First-principles data

Crystal  Symmetry  System  Method  Result
Rh3Te2  Cmcm, No. 63  (110) surface, alt. termination  r2SCAN meta-GGA  surface energy per unit area 0.73 J m-2
LuHfF7  P21  -  r2SCAN meta-GGA  mean atomic volume 14.9 Å^3/atom